Computed values

crystal  case  method  remark  result
InGaZnO4 in the amorphous phase  In atom (bonded to 5 O; 3.78 Å from the defect) at an O vacancy holding one H (charge +1; as H on metal; the missing O was bonded to 1 In, 1 Ga and 1 Zn; nearest metals Ga at 1.8 Å, Zn at 2.1 Å, In at 2.4 Å, Zn at 3.0 Å and Ga at 3.5 Å)  r2SCAN  such values missed their lab check, which had only other elements; a learned potential made the glass; includes a lasting rearrangement of the glass; the sign means little, as η is near 1  QCC C_Q for In-115 185 MHz; EFG asymmetry parameter η 0.94
bare TiN(100)  full inhibitor layer of acetylacetone (enol) (bound by Hacac → C5H7O2* + ½ H2), 1.78 nm² cell, 3.4 molecules per nm²  optB88-vdW//r2SCAN+rVV10  r2SCAN+rVV10 missed its lab check on layers' densities and losses; its electronic state is in doubt  mean per-molecule reaction energy (ΔE) -2.25 eV; reaction energy for reinstating the most weakly bound molecule in the layer -2.07 eV